Computed values

crystal, symmetry, method, result
rhombohedral Mo4Pt, R-3m, PET-MAD-S 1.6 (machine-learned potential), Hill-averaged shear modulus GH 76.99 GPa; E_VRH 206.8 GPa; elastic stiffness coefficient c11 347.4 GPa; elastic stiffness coefficient c12 208.6 GPa; elastic stiffness coefficient c13 119.5 GPa; elastic stiffness coefficient c33 388.3 GPa
orthorhombic InAlPBi, P2221, PBEsol, Hill-averaged shear modulus GH 24.28 GPa; E_VRH 63.21 GPa; ν_VRH 0.301; longitudinal wave velocity of the polycrystalline aggregate 3.897 km s⁻¹; transverse wave speed cT in a polycrystalline solid 2.078 km s⁻¹; Debye temperature derived from elastic moduli 227.1 K
CdZnHg2Se3Te, Cm, Stillinger-Weber (force field), "Hill-averaged shear modulus GH 22.34 GPa; E_VRH 58.87 GPa; largest normal-mode wavenumber at the simulation cell's Brillouin-zone center 294.3 cm⁻¹; energy of mixing ΔE_mix (reference states: CdZn3Se3Te and CdHg3Se3Te, both in space group Cm) 5.533 meV per atom; ν_VRH 0.318; longitudinal wave velocity of the polycrystalline aggregate 3.459 km s⁻¹"
hexagonal ordered Ti3In0.5Ga0.5, P-6m2, MACE-MPA-0 (machine-learned potential), Hill-averaged shear modulus GH 21.02 GPa; E_VRH 59.57 GPa; elastic stiffness coefficient c11 141.3 GPa; elastic stiffness coefficient c12 135.5 GPa; elastic stiffness coefficient c13 76.12 GPa; elastic stiffness coefficient c33 216.2 GPa